Simulation summary

Al₄PAs₃ (Pmm2) was studied in DFT-PBEsol (remark: doubtful), where its mean electronic relative permittivity equals 9.268 and its long-wavelength refractive index (mean over directions) equals 3.044.
orthorhombic TiNiSi (Pnma) was studied in DFT-PBEsol, where its longest distance from Si to its first shell of neighbours equals 2.610 Å.